Crystal, Symmetry, Functional, m_e* [m_e]
Ag3TiF7, R3m, r2SCAN+rVV10, 0.67